Relaxed structures from a DFT study of these cases:
- the reaction Hf(dmae)2* + Hdmae(g) → Hf(dmae)3* + H* (on O) (dmae = 2-dimethylaminoethoxide) at a top Hf atom (originally bonded to 6 O) on bare monoclinic HfO2(-111)
- a top Hf atom (originally bonded to 6 O) carrying 2 dmae (the surface has 2 H on its O atoms; dmae = 2-dimethylaminoethoxide) on bare monoclinic HfO2(-111)
- a top Hf atom (originally bonded to 6 O) carrying 3 dmae (the surface has 3 H on its O atoms; dmae = 2-dimethylaminoethoxide) on bare monoclinic HfO2(-111)

They can include metastable forms and reference structures, such as a clean host or a free molecule. Learned potentials proposed many of the starting structures, and made any amorphous part.

A slab (C12H33Hf36N3O75), relaxed in r2SCAN+rVV10 with the first 36 atoms held:
159
Lattice="11.8704 0 0 -4.9449 11.0328 0 0 0 27.5" pbc="T T F"
O 7.925 3.174 6
O 2.319 6.852 6
O -3.286 10.529 6
O 10.59 0.415 6.448
O 4.985 4.093 6.448
O -0.62 7.771 6.448
O 4.385 0.5 6.553
O -1.22 4.177 6.553
O 5.045 7.855 6.553
O 8.164 0.628 6.949
Hf 9.442 2.306 6.904
O 2.559 4.306 6.949
Hf 3.837 5.984 6.904
O -3.046 7.983 6.949
Hf -1.768 9.662 6.904
O 1.771 1.988 7.136
O 8.036 5.665 7.136
O 2.431 9.343 7.136
Hf 3.791 2.556 7.16
Hf -1.815 6.234 7.16
Hf 4.451 9.911 7.16
Hf 6.25 0.095 7.445
Hf 0.579 0.316 7.425
Hf 0.645 3.773 7.445
Hf 6.844 3.994 7.425
Hf 6.91 7.45 7.445
Hf 1.239 7.671 7.425
O 5.826 2.099 7.943
O 0.221 5.776 7.943
O 6.486 9.454 7.943
O -0.571 2.208 8.154
O 5.695 5.886 8.154
O 0.089 9.564 8.154
O 8.513 3.061 8.492
O 2.908 6.738 8.492
O -2.697 10.416 8.492
O 3.741 2.924 9.114
O -1.872 6.575 9.132
O 4.391 10.264 9.124
O 6.64 0.175 9.491
O 1.033 3.873 9.508
O 7.307 7.529 9.505
O 0.221 0.273 9.746
O 0.894 7.633 9.718
O 6.5 3.959 9.75
Hf 5.509 2.025 10.02
Hf -0.106 5.704 10.032
Hf 6.15 9.388 10.03
O 4.211 0.421 10.162
O -1.382 4.109 10.217
O 4.884 7.776 10.182
Hf 0.364 9.608 10.247
Hf 5.988 5.939 10.33
Hf -0.292 2.282 10.353
Hf 8.531 3.516 10.514
Hf 2.937 7.194 10.461
Hf -2.686 10.871 10.466
O 9.66 1.676 10.587
O 4.059 5.352 10.591
O -1.559 9.033 10.579
Hf 8.365 0.134 10.739
Hf 2.758 3.796 10.729
Hf -2.85 7.458 10.753
O 1.778 1.833 11.006
O 2.437 9.193 11.031
O 8.052 5.511 11.094
O 7.235 1.929 11.279
O 1.638 5.641 11.298
O -3.984 9.281 11.291
O 4.428 2.787 11.566
O -1.084 6.585 11.601
O 5.12 10.202 11.604
O 0.472 10.14 12.263
O -0.211 2.74 12.396
O 6.061 6.465 12.352
O 8.912 3.573 12.622
O 3.297 7.299 12.562
O -2.326 10.922 12.602
O 8.033 0.048 12.847
O 2.422 3.685 12.829
O -3.174 7.398 12.851
Hf 2.211 9.118 13.148
Hf 1.479 1.735 13.152
O 6.427 3.806 13.216
O 0.228 0.093 13.328
Hf 7.766 5.351 13.261
Hf -3.602 9.357 13.435
Hf 7.674 2.065 13.525
Hf 4.499 3.189 13.484
Hf 2.091 5.718 13.464
Hf -1.062 6.946 13.53
O 0.926 7.556 13.51
Hf 5.17 10.613 13.542
Hf -0.564 10.884 13.759
O 5.735 1.439 13.86
O 0.188 5.172 13.914
Hf 4.929 7.167 13.9
O 6.374 8.788 13.941
O 4.133 5.128 13.951
O 9.666 1.49 14.181
Hf -1.29 3.545 14.161
O -2.261 5.492 14.204
O -1.582 8.964 14.165
O 3.278 1.648 14.275
O 3.937 9.105 14.277
O 1 9.868 14.841
O 0.496 2.279 14.863
O 6.58 6.187 14.923
O 8.237 3.535 15.004
O 3.028 6.762 15.18
H 0.62 9.051 15.186
H 6.3 5.463 15.492
H 2.621 7.537 15.58
H 11.252 0.033 15.888
N -3.636 10.195 15.95
H 3.055 0.337 16.096
C 0.72 1.721 16.142
O -1.073 3.924 16.124
H -3.503 8.101 16.235
C 0.353 0.245 16.347
H 1.103 5.363 16.294
H 6.728 8.751 16.278
H 1.762 1.892 16.43
H 5.917 3.205 16.387
C 8.013 3.731 16.379
H -1.294 5.956 16.386
H -1.677 9.624 16.429
H 4.994 1.138 16.6
N 7.048 1.487 16.596
H 7.834 4.795 16.588
C 7.755 8.941 16.573
C -2.328 10.485 16.56
H 9.144 1.425 16.748
H 0.111 2.287 16.848
C 6.858 2.905 16.874
H 8.915 3.47 16.935
H 2.919 4.257 16.913
C -0.905 5.052 16.901
H 1.048 10.745 16.942
H 3.368 10.914 16.964
C 5.889 0.779 17.115
C 8.268 0.949 17.187
C 0.556 5.332 17.236
H 0.199 0.137 17.433
H -2.439 10.693 17.634
H 0.633 6.346 17.689
H 7.825 9.009 17.667
H -1.498 4.971 17.829
H 6.727 3.087 17.959
C 2.631 4.382 17.96
N 1.187 4.332 18.081
H 5.757 0.964 18.196
H 8.293 1.083 18.283
H 3.058 5.341 18.308
H 3.079 3.576 18.549
H -0.305 4.359 19.547
C 0.778 4.444 19.464
H 1.082 5.409 19.917
H 1.227 3.639 20.049

A slab (C12H33Hf36N3O75), relaxed in r2SCAN+rVV10 with the first 36 atoms held:
159
Lattice="11.8704 0 0 -4.9449 11.0328 0 0 0 27.5" pbc="T T F"
O 7.925 3.174 6
O 2.319 6.852 6
O -3.286 10.529 6
O 10.59 0.415 6.448
O 4.985 4.093 6.448
O -0.62 7.771 6.448
O 4.385 0.5 6.553
O -1.22 4.177 6.553
O 5.045 7.855 6.553
O 8.164 0.628 6.949
Hf 9.442 2.306 6.904
O 2.559 4.306 6.949
Hf 3.837 5.984 6.904
O -3.046 7.983 6.949
Hf -1.768 9.662 6.904
O 1.771 1.988 7.136
O 8.036 5.665 7.136
O 2.431 9.343 7.136
Hf 3.791 2.556 7.16
Hf -1.815 6.234 7.16
Hf 4.451 9.911 7.16
Hf 6.25 0.095 7.445
Hf 0.579 0.316 7.425
Hf 0.645 3.773 7.445
Hf 6.844 3.994 7.425
Hf 6.91 7.45 7.445
Hf 1.239 7.671 7.425
O 5.826 2.099 7.943
O 0.221 5.776 7.943
O 6.486 9.454 7.943
O -0.571 2.208 8.154
O 5.695 5.886 8.154
O 0.089 9.564 8.154
O 8.513 3.061 8.492
O 2.908 6.738 8.492
O -2.697 10.416 8.492
O 3.75 2.946 9.114
O -1.872 6.594 9.119
O 4.394 10.269 9.129
O 6.647 0.171 9.495
O 1.029 3.859 9.496
O 7.302 7.536 9.497
O 0.226 0.277 9.743
O 6.501 3.954 9.736
O 0.895 7.643 9.716
Hf 5.5 2.028 10.031
Hf -0.107 5.702 10.03
Hf 6.146 9.388 10.031
O 4.211 0.424 10.131
O -1.388 4.105 10.203
O 4.876 7.778 10.177
Hf -0.288 2.279 10.336
Hf 5.996 5.93 10.287
Hf 0.373 9.611 10.257
Hf 8.532 3.513 10.508
Hf 2.926 7.187 10.475
Hf -2.678 10.883 10.458
O 9.661 1.674 10.599
O 4.081 5.355 10.625
O -1.547 9.043 10.602
Hf 2.757 3.809 10.729
Hf -2.848 7.466 10.737
Hf 8.364 0.127 10.754
O 1.794 1.848 10.998
O 8.055 5.516 11.066
O 2.446 9.184 11.056
O 1.634 5.631 11.24
O 7.238 1.923 11.279
O -3.975 9.296 11.284
O 4.409 2.77 11.586
O -1.131 6.555 11.581
O 5.13 10.199 11.621
O 6.114 6.56 12.29
O 0.505 10.238 12.255
O -0.175 2.754 12.364
O 8.919 3.59 12.634
O 3.291 7.266 12.617
O -2.306 10.955 12.592
O -3.171 7.411 12.844
O 8.044 0.044 12.871
O 2.468 3.753 12.851
O 6.399 3.88 13.043
Hf 1.513 1.755 13.137
Hf 7.783 5.367 13.236
Hf 2.206 9.107 13.179
O 0.243 0.131 13.33
O 0.864 7.575 13.296
Hf -3.565 9.395 13.413
Hf 7.674 2.078 13.508
Hf 4.517 3.276 13.499
Hf 2.028 5.747 13.52
Hf -1.095 6.952 13.509
Hf 5.177 10.63 13.556
O 0.109 5.165 13.809
Hf 5.042 7.205 13.789
Hf -0.543 10.921 13.758
O 5.743 1.524 13.931
O 6.417 8.834 13.948
O 9.681 1.533 14.143
Hf -1.255 3.558 14.078
O 4.131 5.254 14.144
O -1.579 8.993 14.135
O 3.301 1.693 14.249
O -2.301 5.478 14.217
O 3.969 9.056 14.27
O 0.546 2.354 14.836
O 1.01 9.885 14.812
O 6.623 6.232 14.878
O 7.894 3.489 15.037
H 6.35 5.499 15.439
O 2.157 6.606 15.369
H 0.79 9.124 15.361
H 11.366 0.12 15.894
N -3.521 10.307 15.948
H 2.785 6.208 15.977
H 3.173 0.458 16.11
C 0.795 1.826 16.124
O -1.2 3.874 16.061
H -0.602 5.846 16.194
H -3.369 8.214 16.232
H 6.853 8.849 16.264
C 0.464 0.346 16.351
H 1.84 2.022 16.394
C 7.757 3.573 16.428
H -1.557 9.731 16.395
H 5.952 2.411 16.618
C -3.993 9.048 16.566
C -2.207 10.591 16.551
N 7.563 1.122 16.719
H 9.582 1.738 16.715
H 7.239 4.504 16.716
H 0.162 2.369 16.831
C -0.972 5.009 16.816
H 8.749 3.627 16.883
H 9.296 0.01 17.003
H 5.728 0.158 17.004
C 6.975 2.421 17.017
H 2.202 10.138 17.101
C 8.932 1.02 17.211
H -1.907 5.368 17.281
C 6.758 0.091 17.355
H 0.314 0.248 17.439
H 1.038 4.564 17.361
H -2.308 10.766 17.632
H -3.933 9.113 17.661
C 0.098 4.79 17.876
H 6.903 2.583 18.112
H 8.988 1.183 18.303
H 0.249 5.742 18.426
H 6.762 0.204 18.455
N -0.182 3.691 18.79
H 1.831 3.183 18.999
H 9.628 4.023 18.959
C 0.969 3.421 19.626
C -1.362 3.928 19.595
H -1.279 4.845 20.21
H 0.766 2.566 20.275
H 10.349 3.082 20.266
H 1.242 4.28 20.268

A slab (C12H33Hf36N3O75), relaxed in r2SCAN+rVV10 with the first 36 atoms held:
159
Lattice="11.8704 0 0 -4.9449 11.0328 0 0 0 27.5" pbc="T T F"
O 7.925 3.174 6
O 2.319 6.852 6
O -3.286 10.529 6
O 10.59 0.415 6.448
O 4.985 4.093 6.448
O -0.62 7.771 6.448
O 4.385 0.5 6.553
O -1.22 4.177 6.553
O 5.045 7.855 6.553
O 8.164 0.628 6.949
Hf 9.442 2.306 6.904
O 2.559 4.306 6.949
Hf 3.837 5.984 6.904
O -3.046 7.983 6.949
Hf -1.768 9.662 6.904
O 1.771 1.988 7.136
O 8.036 5.665 7.136
O 2.431 9.343 7.136
Hf 3.791 2.556 7.16
Hf -1.815 6.234 7.16
Hf 4.451 9.911 7.16
Hf 6.25 0.095 7.445
Hf 0.579 0.316 7.425
Hf 0.645 3.773 7.445
Hf 6.844 3.994 7.425
Hf 6.91 7.45 7.445
Hf 1.239 7.671 7.425
O 5.826 2.099 7.943
O 0.221 5.776 7.943
O 6.486 9.454 7.943
O -0.571 2.208 8.154
O 5.695 5.886 8.154
O 0.089 9.564 8.154
O 8.513 3.061 8.492
O 2.908 6.738 8.492
O -2.697 10.416 8.492
O 3.74 2.919 9.115
O -1.872 6.572 9.13
O 4.39 10.262 9.125
O 6.64 0.175 9.493
O 1.033 3.872 9.508
O 7.306 7.529 9.505
O 0.223 0.273 9.746
O 0.893 7.632 9.718
O 6.499 3.958 9.751
Hf 5.51 2.025 10.023
Hf -0.107 5.702 10.032
Hf 6.148 9.389 10.029
O 4.213 0.422 10.171
O -1.382 4.107 10.219
O 4.885 7.776 10.187
Hf 0.365 9.606 10.248
Hf 5.986 5.937 10.327
Hf -0.293 2.282 10.357
Hf 8.532 3.51 10.514
Hf 2.936 7.194 10.461
Hf -2.686 10.872 10.465
O 9.66 1.671 10.582
O 4.055 5.352 10.582
O -1.562 9.033 10.574
Hf 8.365 0.133 10.745
Hf 2.759 3.795 10.731
Hf -2.849 7.458 10.748
O 1.779 1.833 11.009
O 2.437 9.193 11.03
O 8.05 5.508 11.091
O 7.236 1.928 11.283
O 1.636 5.64 11.297
O -3.986 9.283 11.292
O 4.437 2.803 11.569
O -1.087 6.584 11.599
O 5.123 10.199 11.609
O 0.463 10.116 12.266
O -0.217 2.731 12.398
O 6.049 6.439 12.357
O 8.913 3.565 12.62
O 3.291 7.297 12.561
O -2.325 10.924 12.601
O 2.416 3.682 12.831
O -3.176 7.4 12.841
O 8.031 0.039 12.853
Hf 2.211 9.111 13.147
Hf 1.473 1.737 13.154
O 0.231 0.089 13.337
O 6.437 3.796 13.265
Hf 7.765 5.341 13.25
Hf -3.6 9.358 13.424
Hf 7.677 2.058 13.544
Hf 4.499 3.19 13.492
Hf 2.08 5.716 13.46
Hf -1.068 6.947 13.529
O 0.921 7.555 13.519
Hf 5.174 10.6 13.55
O 5.727 1.423 13.821
Hf -0.566 10.882 13.757
O 4.129 5.135 13.921
O 0.169 5.173 13.899
Hf 4.923 7.143 13.914
O 6.389 8.787 13.989
O 9.675 1.466 14.184
Hf -1.301 3.545 14.182
O -2.283 5.513 14.222
O -1.598 8.963 14.178
O 3.276 1.651 14.277
O 3.942 9.084 14.276
O 1.003 9.869 14.845
O 0.492 2.292 14.866
O 6.6 6.169 14.917
O 8.335 3.501 15.006
O 3.02 6.745 15.179
H 0.628 9.051 15.194
H 7.122 6.727 15.5
H 2.61 7.516 15.585
H 11.268 0.077 15.931
N -3.623 10.235 15.999
H 3.068 0.375 16.109
O -1.039 3.963 16.131
C 0.742 1.76 16.151
H 5.956 3.404 16.293
H 1.17 5.329 16.319
H -1.212 6.005 16.348
H 6.754 8.788 16.336
C 0.371 0.291 16.386
H 1.793 1.929 16.411
C 8.07 3.757 16.364
H -3.438 8.17 16.359
H -1.657 9.667 16.449
H 4.874 1.403 16.475
N 6.947 1.591 16.526
H 7.928 4.832 16.525
C 7.775 8.998 16.648
C -2.307 10.528 16.587
H 9.028 1.376 16.748
C 6.844 3.019 16.814
H 0.81 10.928 16.808
H 0.153 2.343 16.86
C -0.86 5.099 16.889
H 3.134 10.929 16.932
C 5.725 0.964 17
H 8.93 3.459 16.966
H 2.94 4.199 17.024
C 8.105 0.965 17.157
C 0.6 5.347 17.249
H 0.222 0.202 17.475
H 0.701 6.374 17.668
H -4.058 9.094 17.742
H -2.397 10.742 17.663
H -1.477 5.055 17.804
H 6.688 3.197 17.895
H 5.58 1.135 18.081
N 1.181 4.359 18.143
C 2.629 4.371 18.057
H 8.103 1.097 18.253
H 3.069 5.334 18.379
H 3.044 3.58 18.688
C 0.743 4.536 19.511
H -0.344 4.482 19.571
H 1.063 5.509 19.933
H 1.155 3.742 20.137

A slab (C12H33Hf36N3O75), relaxed in r2SCAN+rVV10 with the first 36 atoms held:
159
Lattice="11.8704 0 0 -4.9449 11.0328 0 0 0 27.5" pbc="T T F"
O 7.925 3.174 6
O 2.319 6.852 6
O -3.286 10.529 6
O 10.59 0.415 6.448
O 4.985 4.093 6.448
O -0.62 7.771 6.448
O 4.385 0.5 6.553
O -1.22 4.177 6.553
O 5.045 7.855 6.553
O 8.164 0.628 6.949
Hf 9.442 2.306 6.904
O 2.559 4.306 6.949
Hf 3.837 5.984 6.904
O -3.046 7.983 6.949
Hf -1.768 9.662 6.904
O 1.771 1.988 7.136
O 8.036 5.665 7.136
O 2.431 9.343 7.136
Hf 3.791 2.556 7.16
Hf -1.815 6.234 7.16
Hf 4.451 9.911 7.16
Hf 6.25 0.095 7.445
Hf 0.579 0.316 7.425
Hf 0.645 3.773 7.445
Hf 6.844 3.994 7.425
Hf 6.91 7.45 7.445
Hf 1.239 7.671 7.425
O 5.826 2.099 7.943
O 0.221 5.776 7.943
O 6.486 9.454 7.943
O -0.571 2.208 8.154
O 5.695 5.886 8.154
O 0.089 9.564 8.154
O 8.513 3.061 8.492
O 2.908 6.738 8.492
O -2.697 10.416 8.492
O 3.753 2.941 9.116
O -1.867 6.605 9.113
O 4.394 10.281 9.13
O 6.646 0.178 9.498
O 1.032 3.869 9.498
O 7.304 7.538 9.493
O 0.228 0.285 9.74
O 6.497 3.949 9.739
O 0.895 7.643 9.712
Hf 5.503 2.023 10.037
Hf -0.111 5.706 10.023
Hf 6.146 9.397 10.027
O 4.211 0.423 10.132
O 4.879 7.785 10.147
O -1.392 4.1 10.173
Hf -0.295 2.287 10.338
Hf 5.993 5.931 10.279
Hf 0.383 9.608 10.281
Hf 8.533 3.511 10.507
Hf 2.93 7.224 10.465
Hf -2.675 10.889 10.458
O 9.662 1.675 10.62
O 4.08 5.363 10.626
O -1.538 9.038 10.631
Hf 2.768 3.81 10.717
Hf -2.852 7.465 10.728
Hf 8.353 0.117 10.771
O 1.785 1.857 11
O 8.048 5.513 11.057
O 2.448 9.204 11.062
O 1.645 5.634 11.243
O 7.233 1.926 11.297
O -3.97 9.307 11.276
O 4.414 2.776 11.6
O -1.188 6.482 11.566
O 5.132 10.199 11.619
O 6.127 6.572 12.275
O 0.531 10.298 12.26
O -0.17 2.819 12.375
O 8.904 3.595 12.629
O 3.349 7.305 12.56
O -2.296 10.98 12.592
O 2.47 3.783 12.837
O -3.165 7.424 12.838
O 8.048 0.038 12.897
O 0.808 7.604 12.949
Hf 1.509 1.784 13.135
O 6.379 3.913 13.092
Hf 7.796 5.377 13.225
O 0.253 0.156 13.309
Hf 2.203 9.065 13.252
Hf 2.02 5.805 13.398
Hf -3.551 9.413 13.397
Hf 7.673 2.081 13.509
Hf 4.496 3.313 13.512
Hf -1.08 6.989 13.471
Hf 5.189 10.65 13.547
Hf -0.533 10.952 13.747
Hf 5.059 7.236 13.768
O 0.163 5.253 13.913
O 6.445 8.851 13.93
O 5.737 1.562 13.959
O 9.692 1.557 14.138
Hf -1.263 3.575 14.106
O -1.565 9.002 14.116
O 3.291 1.731 14.249
O 4.039 5.327 14.186
O -2.272 5.483 14.181
O 4.027 9.08 14.282
O 0.534 2.368 14.839
O 0.981 9.886 14.816
O 6.622 6.242 14.864
O 7.977 3.508 15.029
O 2.103 7.271 14.974
H 6.334 5.515 15.425
H 0.799 9.134 15.393
H 2.721 7.204 15.708
H 11.363 0.113 15.873
N -3.52 10.308 15.927
H 3.169 0.466 16.089
C 0.793 1.821 16.118
O -1.187 3.891 16.096
H -3.36 8.214 16.205
H 6.86 8.843 16.244
C 0.459 0.341 16.332
H 1.042 5.187 16.339
H -1.341 5.931 16.328
H 1.84 2.009 16.38
C 7.763 3.606 16.409
H -1.554 9.74 16.37
H 5.944 2.452 16.546
C -3.986 9.044 16.543
C -2.207 10.596 16.53
N 7.544 1.156 16.691
H 9.564 1.763 16.686
H 7.23 4.539 16.663
H 0.187 2.377 16.835
H 8.728 3.67 16.917
C -1.002 5.026 16.868
H 9.271 0.04 16.99
H 5.705 0.201 16.973
C 6.955 2.459 16.972
H 2.175 10.178 17.089
C 8.91 1.053 17.189
H 2.815 4.14 17.207
C 6.732 0.134 17.331
C 0.453 5.26 17.256
H 0.308 0.232 17.419
H 0.563 6.303 17.626
H -3.921 9.108 17.638
H -2.308 10.771 17.611
H -1.628 4.976 17.775
H 6.853 2.622 18.065
N 0.995 4.313 18.219
C 2.443 4.356 18.212
H 8.962 1.224 18.28
H 6.729 0.257 18.43
H 2.841 5.345 18.516
H 2.844 3.609 18.901
H -0.601 4.453 19.567
C 0.485 4.539 19.556
H 0.756 5.54 19.944
H 0.89 3.789 20.237

A slab (C12H33Hf36N3O75), relaxed in r2SCAN+rVV10 with the first 36 atoms held:
159
Lattice="11.8704 0 0 -4.9449 11.0328 0 0 0 27.5" pbc="T T F"
O 7.925 3.174 6
O 2.319 6.852 6
O -3.286 10.529 6
O 10.59 0.415 6.448
O 4.985 4.093 6.448
O -0.62 7.771 6.448
O 4.385 0.5 6.553
O -1.22 4.177 6.553
O 5.045 7.855 6.553
O 8.164 0.628 6.949
Hf 9.442 2.306 6.904
O 2.559 4.306 6.949
Hf 3.837 5.984 6.904
O -3.046 7.983 6.949
Hf -1.768 9.662 6.904
O 1.771 1.988 7.136
O 8.036 5.665 7.136
O 2.431 9.343 7.136
Hf 3.791 2.556 7.16
Hf -1.815 6.234 7.16
Hf 4.451 9.911 7.16
Hf 6.25 0.095 7.445
Hf 0.579 0.316 7.425
Hf 0.645 3.773 7.445
Hf 6.844 3.994 7.425
Hf 6.91 7.45 7.445
Hf 1.239 7.671 7.425
O 5.826 2.099 7.943
O 0.221 5.776 7.943
O 6.486 9.454 7.943
O -0.571 2.208 8.154
O 5.695 5.886 8.154
O 0.089 9.564 8.154
O 8.513 3.061 8.492
O 2.908 6.738 8.492
O -2.697 10.416 8.492
O 3.737 2.937 9.103
O -1.868 6.577 9.138
O 4.395 10.248 9.138
O 6.652 0.176 9.489
O 1.018 3.866 9.505
O 7.309 7.525 9.511
O 0.23 0.277 9.733
O 6.501 3.953 9.733
O 0.894 7.643 9.722
Hf 5.501 2.025 10.008
Hf 6.139 9.377 10.034
O 4.204 0.428 10.085
Hf -0.116 5.724 10.062
O -1.375 4.107 10.249
O 4.877 7.778 10.187
Hf 0.373 9.617 10.244
Hf -0.3 2.262 10.32
Hf 5.989 5.927 10.326
Hf -2.665 10.905 10.449
O 9.651 1.672 10.548
Hf 8.535 3.516 10.502
Hf 2.925 7.215 10.479
O 4.059 5.344 10.599
O -1.555 9.048 10.605
Hf 2.745 3.801 10.712
Hf 8.391 0.104 10.771
Hf -2.816 7.434 10.763
O 1.741 1.858 11.031
O 8.065 5.505 11.089
O 2.424 9.215 11.065
O 7.236 1.908 11.252
O 1.624 5.635 11.283
O -3.98 9.29 11.267
O 4.353 2.714 11.546
O -1.089 6.582 11.658
O 5.206 10.238 11.658
O 0.456 10.273 12.219
O 6.063 6.499 12.33
O -0.284 2.595 12.433
O 3.283 7.25 12.548
O 8.975 3.519 12.629
O -2.391 10.967 12.556
O 2.401 3.714 12.832
O 6.373 3.849 12.837
O 8.127 0.132 12.884
O -3.173 7.398 12.87
Hf 1.487 1.731 13.186
Hf 2.075 9.212 13.245
Hf 7.697 5.348 13.257
Hf -3.608 9.374 13.289
Hf 7.569 2.137 13.383
Hf 4.49 3.234 13.438
Hf 2.097 5.758 13.444
O 0.875 7.573 13.432
O 0.269 0.128 13.71
Hf -1.114 7.021 13.675
Hf 5.196 10.519 13.673
O 6.37 8.763 13.843
Hf -0.516 10.906 13.812
O 5.728 1.594 13.936
O 0.157 5.23 13.927
Hf 4.909 7.16 13.858
Hf -1.173 3.694 14.017
O 4.143 5.15 13.957
O -2.312 5.453 14.153
O -1.695 9.091 14.161
O 3.907 9.056 14.206
O 3.283 1.654 14.251
O 9.477 1.525 14.54
O 1.023 10.033 14.723
O 0.653 2.685 14.898
O 7.616 3.682 14.907
O 6.568 6.233 14.913
O 2.937 6.761 15.174
H 8.406 3.713 15.468
H 6.419 5.464 15.478
H 2.505 7.557 15.501
H 2.498 3.177 15.66
H 1.27 4.423 15.815
H 8.23 0.499 15.852
C 9.062 1.221 15.894
C 1.439 3.342 15.878
O -1.622 3.739 15.998
H 8.654 7.162 16.15
H 0.011 8.87 16.146
H -4.214 10.667 16.143
H 7.136 8.944 16.198
N 5.582 10.331 16.205
N -1.099 7.066 16.29
H -2.381 8.716 16.332
H 8.701 2.118 16.388
H 11.1 1.295 16.458
H 3.34 1.542 16.559
C -2.392 7.677 16.647
H 4.894 8.37 16.557
H 3.637 9.605 16.636
C 6.952 9.953 16.567
C 10.232 0.668 16.661
H 8.929 5.157 16.724
H 0.924 7.45 16.672
C -0.03 7.97 16.754
C -1.956 4.714 16.935
H 0.06 5.427 16.876
C 4.675 9.389 16.878
C -0.929 5.826 17.093
C 1.169 2.945 17.318
H 0.099 3.043 17.514
C 3.003 1.384 17.583
H 10.031 0.682 17.743
N 1.57 1.595 17.685
H -2.549 7.634 17.735
H 7.082 9.961 17.658
H -0.185 8.231 17.812
H 3.236 0.354 17.866
H 9.826 4.229 17.921
H 1.692 3.694 17.951
H 4.822 9.447 17.965
H -0.927 6.14 18.15
H 3.574 2.057 18.251
C 1.123 1.305 19.034
H 0.039 1.416 19.101
H 1.386 0.279 19.301
H 1.583 1.978 19.782

A slab (C12H33Hf36N3O75), relaxed in r2SCAN+rVV10 with the first 36 atoms held:
159
Lattice="11.8704 0 0 -4.9449 11.0328 0 0 0 27.5" pbc="T T F"
O 7.925 3.174 6
O 2.319 6.852 6
O -3.286 10.529 6
O 10.59 0.415 6.448
O 4.985 4.093 6.448
O -0.62 7.771 6.448
O 4.385 0.5 6.553
O -1.22 4.177 6.553
O 5.045 7.855 6.553
O 8.164 0.628 6.949
Hf 9.442 2.306 6.904
O 2.559 4.306 6.949
Hf 3.837 5.984 6.904
O -3.046 7.983 6.949
Hf -1.768 9.662 6.904
O 1.771 1.988 7.136
O 8.036 5.665 7.136
O 2.431 9.343 7.136
Hf 3.791 2.556 7.16
Hf -1.815 6.234 7.16
Hf 4.451 9.911 7.16
Hf 6.25 0.095 7.445
Hf 0.579 0.316 7.425
Hf 0.645 3.773 7.445
Hf 6.844 3.994 7.425
Hf 6.91 7.45 7.445
Hf 1.239 7.671 7.425
O 5.826 2.099 7.943
O 0.221 5.776 7.943
O 6.486 9.454 7.943
O -0.571 2.208 8.154
O 5.695 5.886 8.154
O 0.089 9.564 8.154
O 8.513 3.061 8.492
O 2.908 6.738 8.492
O -2.697 10.416 8.492
O 3.718 2.912 9.132
O -1.87 6.539 9.138
O 4.402 10.25 9.13
O 6.642 0.183 9.496
O 1.032 3.857 9.526
O 7.309 7.519 9.501
O 0.229 0.278 9.737
O 6.504 3.95 9.74
O 0.881 7.617 9.732
Hf 5.443 2.048 10.047
Hf 6.145 9.37 10.032
Hf -0.098 5.701 10.065
O 4.202 0.423 10.151
O 4.868 7.79 10.172
Hf 0.378 9.609 10.245
Hf -0.283 2.258 10.338
O -1.374 4.095 10.273
Hf 5.967 5.93 10.284
Hf 8.554 3.501 10.481
O 4.042 5.368 10.542
Hf 2.919 7.208 10.474
Hf -2.673 10.891 10.456
O 9.642 1.662 10.556
O -1.568 9.03 10.562
Hf 8.392 0.064 10.737
Hf -2.804 7.432 10.739
Hf 2.81 3.773 10.821
O 2.411 9.214 11.021
O 1.755 1.843 11.054
O 8.049 5.476 11.073
O 7.227 1.918 11.258
O 1.632 5.601 11.314
O -3.989 9.278 11.254
O 4.474 2.839 11.642
O -1.099 6.562 11.66
O 5.204 10.213 11.657
O 0.408 10.126 12.241
O 6.056 6.472 12.281
O -0.323 2.549 12.442
O 3.197 7.325 12.545
O -2.416 10.926 12.558
O 8.89 3.512 12.671
O 8.1 0.032 12.842
O -3.202 7.383 12.827
O 2.333 3.629 12.932
Hf 1.481 1.697 13.204
Hf 7.682 5.413 13.176
Hf 7.534 2.002 13.271
Hf 2.041 9.146 13.255
Hf -3.641 9.353 13.283
Hf 2.053 5.728 13.421
O 6.514 3.791 13.496
O 0.832 7.509 13.494
O 4.083 5.205 13.605
O 0.232 0.087 13.728
Hf -1.16 6.987 13.684
Hf 5.167 10.47 13.68
O 5.716 1.421 13.79
Hf 4.474 3.204 13.823
Hf 4.857 7.124 13.836
Hf -0.544 10.829 13.833
O 0.101 5.179 13.943
O 6.342 8.731 13.861
Hf -1.224 3.662 14.031
O -2.405 5.435 14.159
O -1.768 9.02 14.157
O 3.234 1.535 14.333
O 3.879 9.029 14.25
O 9.333 1.549 14.507
O 0.966 9.92 14.764
O 0.554 2.586 14.905
O 6.459 6.126 14.892
O 3.023 6.652 15.16
H 6.103 5.336 15.347
H 2.153 3.762 15.528
H 2.611 7.414 15.579
O 4.893 3.578 15.741
H 8.034 0.625 15.852
C 8.877 1.335 15.866
C 1.286 3.212 15.935
O -1.606 3.762 15.989
H -4.375 10.832 16.145
N 5.432 10.468 16.242
H 8.537 2.283 16.287
N -1.189 6.996 16.332
H 2.175 1.337 16.432
H 0.64 3.939 16.423
H 0.592 5.861 16.363
H 8.778 6.109 16.381
H -0.911 9.079 16.443
H 7.028 9.123 16.357
H 10.883 1.458 16.482
H 4.319 3.283 16.473
H 0.785 7.618 16.489
H 4.795 8.494 16.621
H -2.601 8.551 16.56
H 3.501 9.693 16.647
C 6.809 10.152 16.645
C 10.033 0.805 16.674
C 0.183 6.765 16.804
C -2.156 6.026 16.936
C -1.577 8.323 16.851
C 4.539 9.51 16.919
C 1.817 2.22 16.963
C -1.758 4.558 17.105
H 0.999 1.912 17.644
N 2.942 2.76 17.719
H 9.311 4.145 17.744
H -0.847 4.517 17.727
H 2.358 4.774 17.724
H 6.932 10.251 17.733
H 9.807 0.826 17.75
H 0.223 6.69 17.901
H -1.51 8.325 17.948
H 3.778 0.877 18.047
H -2.347 6.363 17.968
H 4.659 9.599 18.007
C 2.593 3.979 18.433
C 3.472 1.753 18.621
H 3.448 4.305 19.026
H 4.348 2.148 19.139
H 1.731 3.835 19.11
H 2.733 1.435 19.377
